DFT results

Calculations on a Zn atom (bonded to 4 O at 1.90 to 2.08 Å) in amorphous GaZnO_x (Ga/Zn = 1/5) (sample 2, generated by quenching, no defect introduced) with r2SCAN with semicore states (remark: such values missed their lab check; a learned potential made the glass) yield a nuclear quadrupole coupling constant C_Q of ⁶⁷Zn of 27.5 MHz.
With HISS, we obtain for an O vacancy next to 2 substitutional N on 2 neighboring O sites, near the interface of amorphous Al$_2$O$_3$ on amorphous InGaZn$_4$O$_7$ (in the amorphous Al$_2$O$_3$, 0.2 Å away from interface 1) (remark: one site in one model; the glass itself may hold the carrier; includes a wider rearrangement of the stack; the same calculation in HSE06 missed its lab check) a +2/0 trap level above the valence band edge of amorphous InGaZn$_4$O$_7$ of 2.45 eV.
With PBE0-D3(BJ), we obtain for the gas-phase reaction ZrF4(CO) → ZrF4 + CO (remark: not checked against measurements) an enthalpy of bond dissociation at 298 K of 25.4 kJ/mol and a molar reaction entropy Δ_rS_m at 298 K and 1 bar of 121 J/(mol K).
Calculations on a titanium–hydrogen defect pair (Ti$_\text{Hf}$–H$_\text{i}$) in ordered Hf$_{0.5}$Zr$_{0.5}$O$_2$ (Pc) (polar orthorhombic phase, alternating Hf and Zr (001) layers, charge state +1, C1 symmetry) with PBEsol at r2SCAN's lattice yield a H–O bond length at the defect of 0.988 Å and a d(H···O) from the defect H to the closest acceptor it faces of 2.075 Å.
Calculations on the tetragonal polymorph of HfO$_2$ (P42/nmc) with cerium replacing 9.38% of the host cations (zero stress, one Hf$_{29}$Ce$_3$O$_{64}$ special quasirandom structure (SQS)) with HSE06 hybrid DFT (remark: the same calculation in r2SCAN+rVV10 missed its lab check; functionals disagree widely) yield a ⟨ε^S⟩, static relative permittivity of 70.2, a lowest principal static dielectric constant at constant strain of 19.5, an intermediate principal static dielectric constant (strain-clamped) of 90.1 and an ε$_{max}$^S (static, largest principal value) of 101.1.
With r2SCAN with HSE06 band edges, we obtain for an interstitial nickel atom in B3 AlAs (remark: a lower state may be missing; less sure for a partly filled d or f shell) a (0/+1) level relative to the valence band maximum of 0.61 eV and a (0/+1) level's depth below the conduction band minimum of 1.48 eV.
Calculations on F$_2$ on H-terminated 4H-SiC(0001), all top-layer Si dangling bonds capped by H (intact molecule, surface coverage 1.02 nm^-2) with ωB97M-V//r2SCAN+rVV10 (remark: not checked against measurements; at best metastable, as a reacted form is lower in r2SCAN+rVV10) yield an adsorption energy E$_{ads}$ (negative = exothermic) of -0.08 eV.
With optB88-vdW//rev-vdW-DF2, we obtain for the reaction Ta(Cp)* → Ta(cyclo[CCHCHCHCH])* + H* on Al-terminated Al3Ta(110) (remark: the same calculation in rev-vdW-DF2 missed its lab check) a barrier height from the adsorbed reactant to the transition state of 1.80 eV.
Calculations on a zirconium–hydrogen defect pair (Zr$_\text{Al}$–H$_\text{i}$) in wurtzite AlN (minimum-energy configuration at every charge state) with DD-r2SCAN (remark: not checked against measurements) yield a P$_{min}$ (q = -1, E$_F$ at VBM), lowest principal value of the elastic dipole tensor P$_{ij}$ (P > 0 for expansion) of 8.2 eV, a P$_2$ (principal elastic dipole components ordered P$_1$ ≤ P$_2$ ≤ P$_3$, positive = expansive), q = -1, E$_F$ = E$_{VBM}$ of 23.5 eV and a highest principal component of the elastic dipole tensor, P$_{max}$ (charge state -1, Fermi level at the valence band maximum, positive for expansion of the host) of 25.7 eV.
With RPBE//rev-vdW-DF2, we obtain for the reaction CHCHCCHCHCHC* → CCHCHCHC* + C2H2* on Rh(111) (remark: not checked against measurements) a ΔE of reaction with adsorbates at infinite separation of -0.16 eV.
Calculations on the 3-cation-layer rutile (P42/mnm) TiO$_2$(110) slab in vacuum (without adsorbed species) with one-shot HSE06 on r2SCAN+rVV10 orbitals and geometries (remark: not checked against measurements; one-shot gaps come out too wide in this compound; the k-mesh can miss a band edge) yield an E$_{ea}$ relative to the bulk conduction-band edge (mean of both sides) of 4.53 eV.
With RPBE ΔSCF on r2SCAN+rVV10 geometries, we obtain for a surface Ni atom (bonded to 6 Al and 4 Ni, and to C of the adsorbate; level with the adsorbate-free surface's top heavy atom) beside intact adsorbed hexafluoroacetylacetone (enol) on bare NiAl (110) substrate (at a coverage of 1.08/nm²) (remark: its lab check passed, but had no case like this) a binding energy of the Ni 2p3/2 photoemission line (zero at the Fermi level, calibrated using one measured line) of 852.92 eV and a Ni 2p3/2 core-level shift with respect to the substrate line of 0.04 eV.
With r2SCAN+rVV10//rev-vdW-DF2, we obtain for the H-transfer step from adsorbed RuO$_3$(OH) to the Ru(10$\bar{1}$1) surface, RuO$_3$(OH)* → RuO$_4$* + H* (remark: this method puts whole depositions too far uphill; a bond is so stretched that an adsorbate may be little more than its pieces) a ΔE of reaction with adsorbates at infinite separation of -0.19 eV.
With r2SCAN+rVV10, we obtain for the etch step (*Ge)(*GeH)(*Si)SiF + HF(g) + H2O(g) → (*Ge)(*Si)SiF2 + *GeH2 + H2O(g) (HF breaking the Si-Ge dimer bond, with H2O as the proton's relay) on Si$_{0.5}$Ge$_{0.5}$(100) 2×1 with a single H bonded to each dimer atom (initial Si site coordination: 1 F at 1.61 Å + 1 Si at 2.36 Å + 2 Ge at 2.39/2.45 Å, A$_{cell}$ = 1.22 nm²) (remark: not checked against measurements; one random arrangement of the alloy) an E$_{coads}$ of both molecules before reaction (negative if bound) of -0.90 eV, a reaction energy ΔE = E(separated products) − E(separated reactants) of -1.53 eV, a reaction energy from the separated reactants to the adsorbed products, before desorption of -1.75 eV and an E$_{des}$ of the gaseous product of 0.22 eV.
Calculations on one Bi atom on free-standing monolayer h-BN with a four-atom hole (one N and its three neighbours) whose 6 rim atoms each carry one H with RPBE on r2SCAN+rVV10 geometries (remark: the same calculation in r2SCAN+rVV10 missed its lab check) yield an E$_b$ at the lowest-energy site, relative to the free atom (positive = bound) of -0.13 eV, an energy at the penetration transition state, referenced to the free atom of 2.81 eV, an energy at the most stable site relative to an adatom on the pristine sheet of 0.01 eV and a transition-state energy for passing through the sheet, relative to an adatom on the pristine sheet of 2.69 eV.
With r2SCAN+rVV10, we obtain for a rearranged form of hydroxylated hexagonal La2O3(0001), with OH, after adsorbing 6.7 HF per nm² (1.20 nm² cell) (remark: a rebuilt layer, which a real surface needn't reach) a highest occupied energy level in the top half of the slab with respect to vacuum of -5.77 eV and a conduction band minimum of the slab's upper half relative to vacuum of -1.41 eV.
Calculations on nitrogen trapped by the aluminum vacancy in AuAl$_2$ (Fm$\bar{3}$m) (4-fold Al-coordinated N, one Au atom transferred from the Au to the Al sublattice) with PBEsol on rescaled r2SCAN geometries (remark: not checked against measurements) yield a binding energy E$_b$ between the vacancy and the N interstitial (zero-point vibrations omitted, positive if binding is favourable) of 1.48 eV and an E$_b$(N–vacancy) for interstitial N (positive = bound, incl. r²SCAN ZPE) of 1.47 eV.
Calculations on the aqueous species Ga(C$_5$H$_7$O$_2$)(H$_2$O)$_4$²⁺ (octahedral, singlet, ligand bound by 2 carbonyl O; ligand, in any protonation state: acetylacetonate) with ωB97M-V/SMD//B3LYP-D4 with 12 explicit outer waters yield a net intrinsic atomic orbital charge of the outer-sphere water molecules of 0.62 e.
With rev-vdW-DF2, we obtain for Co(CH2CCH2) adsorbed on Co(0001) (remark: this method missed its lab check) a formation energy relative to Co(s), CH$_4$(g) and H$_2$(g) of 3.69 eV.
Calculations on the reaction O-H* + (O)2TaCl3* → (O)3TaCl2* + HCl (later ligand exchange; following O-H* + TaCl5 → O-TaCl4* + HCl and then O-H* + O-TaCl4* → (O)2TaCl3* + HCl; the grafted Ta is bonded to two O of the surface) on amorphous SiO$_2$ with 4.1×10¹⁴ OH/cm² (A = 1.45 nm² per surface cell) with r2SCAN+rVV10 (remark: may be largely strain; one patch of a glass that a learned potential made) yield a new Ta-O bond length in the product of 1.93 Å.
With r2SCAN+rVV10, we obtain for wurtzite GaN with Sr on 4.17% of the cation sites and Si on 4.17% of the cation sites (stress-free, one quasi-random Ga44Sr2Si2N48 cell) a mean Ga charge state from Bader partitioning, positive for electron loss of 1.66 e, a mean Sr charge state from Bader partitioning, positive for electron loss of 1.44 e, a mean Si charge state from Bader partitioning, positive for electron loss of 3.14 e and a mean N charge state from Bader partitioning, positive for electron loss of -1.71 e.
With LAK on r2SCAN geometries, we obtain for Ge (Fd-3m) with Al on 0.781% of the Ge sites (3.4×10²⁰ cm⁻³) (periodic array of neutral dopants, at the undoped r2SCAN lattice, no spin-orbit coupling, conduction band edge taken at L) (remark: not checked against measurements) a hole Fermi energy E$_v$ − E$_F$ of the undoped host at equal hole density in the rigid-band approximation of 0.209 eV and a DOS at the Fermi level in the rigid-band approximation (undoped host, same hole density) of 2.6e+21 per eV per cm³.
Calculations on a threefold-coordinated Ga atom with one dangling bond and three N neighbours, near the interface between SiO$_2$ and the polar faces of Al$_{0.25}$Ga$_{0.75}$N (depth 0.6 Å in Al$_{0.25}$Ga$_{0.75}$N from interface 1 between metal-polar (0001) Al$_{0.25}$Ga$_{0.75}$N and SiO$_2$) with HISS (remark: one site in one model; the same calculation in HSE06 failed its lab check on Si and SiC) yield an effective electron correlation energy, U_eff, of the defect in charge state 0 of 0.67 eV.
Calculations on ZrO$_2$:Si (3.12 cat%) in the monoclinic P21/c phase (zero stress, one Zr$_{31}$SiO$_{64}$ special quasirandom structure (SQS)) with r2SCAN+rVV10 (remark: not checked against measurements) yield an energy difference from the polar Pca2_1 phase, E − E(Pca2_1) of -31.4 meV per formula unit.
With r2SCAN ΔSCF on r2SCAN+rVV10 geometries, we obtain for a Cl atom (in Cl4Mo; bonded to Mo) of the adsorbed product of the step O-H* + MoCl5 → O-MoCl4* + HCl on hydroxylated monoclinic HfO2(-111), with 2.3 terminal OH and 2.3 bridging OH per nm² (coverage 0.76 per nm²) (remark: its lab check passed, but had no case like this; the product may have lower forms) a BE(Cl 2p3/2) relative to E$_{vac}$ of the surface prior to adsorption (single-line experimental calibration) of 203.30 eV.
With LAK, we obtain for V$_2$B$_3$ (Cmcm) (remark: not checked against measurements) a (ρ₀λ)_a, constant mean free path of 10.3 ×10⁻¹⁶ Ω m², a product of bulk resistivity and electron mean free path for current along b, with constant mean free path of 12.9 ×10⁻¹⁶ Ω m², a c-axis ρ₀λ figure of merit in the constant-mean-free-path approximation of 8.14 ×10⁻¹⁶ Ω m² and a direction-averaged ρ₀λ product (constant mean free path approximation) of 10.1 ×10⁻¹⁶ Ω m².
Calculations on an ordered monolayer of the thiol C2H6S (R-SH → RS* + ½ H2, R = ethyl) on bare Ag(111) (5.56 molecules per nm², 2 per cell) with r2SCAN+rVV10 on rev-vdW-DF2 geometries (remark: this kind of calculation missed its lab check; without the metal adatoms that real thiolates bind; such changes were mostly too negative) yield a work function difference (coated minus uncoated) of -0.50 eV.
With transition-state theory on r2SCAN on r2SCAN+rVV10 geometries, we obtain for one Xe atom in BPSG (Si$_{28}$B$_6$P$_4$O$_{75}$ model, Si:B:P = 14:3:2) (remark: not checked against measurements; the glass is a bond-switching model; uncertain by an order of magnitude or more; a real film may be far more permeable; in some cells a lower path may be missing, or counted from a lower form of the glass) a log10 of the permeability coefficient in mol/(m·s·Pa) at infinite dilution and 25 °C, median over 5 simulation cells of -62.8, a log10 of the permeability coefficient in mol/(m·s·Pa) at infinite dilution and 200 °C, median over 5 simulation cells of -45.0, a log10 of the permeability coefficient in mol/(m·s·Pa) at infinite dilution and 400 °C, median over 5 simulation cells of -35.9 and a log10 of the permeability coefficient in mol/(m·s·Pa) at infinite dilution and 900 °C, median over 5 simulation cells of -26.7.
Calculations on an O atom (bonded to 2 In, 1 Ga and 1 Zn; 2.70 Å from the defect) at an O vacancy (charge 0; the missing O was bonded to 2 In and 1 Ga; nearest metals In at 2.0 Å, In at 2.4 Å, Ga at 2.6 Å, Zn at 3.1 Å and In at 3.8 Å) in amorphous phase of In-Ga-Zn-O with 1:1:2 cation stoichiometry with r2SCAN meta-GGA (remark: such values missed their lab check; a learned potential made the glass) yield a ¹⁷O quadrupole coupling constant (C_Q) of 2.29 MHz and a η$_Q$ of 0.64.
With HSE06 hybrid DFT, we obtain for the O-site N dopant in a-InGaZnO$_4$ (O site with bonds of 1.97 Å to Zn, 2.01 Å to Ga, and 2.11 and 2.54 Å to In before substitution) (remark: a learned potential made the glass; not checked against measurements, and a related check on crystals missed; one site in one model) a (−1/+1) level relative to the valence band maximum of 1.63 eV.
With transition-state theory on HSE06-D3(BJ)//r2SCAN+rVV10, we obtain for the reaction NH2* + BuSH → SBu* + NH3 (BuSH = butanethiol) on dimerized Si(100)-(2×1) slab bearing one NH$_2$ per dimer along one side of the row and one H per dimer along the other (cell footprint 1.18 nm², gas pressure set to 10 Pa) (remark: r2SCAN+rVV10 missed its lab check on sticking probabilities) a log₁₀ of the net reaction rate per surface site (s⁻¹) at 150 °C, side reactions ignored of -2.1, a log₁₀ of the net reaction rate per surface site (s⁻¹) at 250 °C, side reactions ignored of -2.2, a log₁₀ of the net reaction rate per surface site (s⁻¹) at 350 °C, side reactions ignored of -2.2 and a log₁₀ of the net reaction rate per surface site (s⁻¹) at 450 °C, side reactions ignored of -2.2.
With optB88-vdW//rev-vdW-DF2, we obtain for CNH* → CN* + H* on the Si-terminated TaSi$_2$(10$\bar{1}$2) surface (remark: the same calculation in rev-vdW-DF2 missed its lab check; the surface itself rearranges; the barrier may be far too high, as the path may not begin at the reactant's lowest pose) a barrier height from the adsorbed reactant to the transition state of 1.33 eV.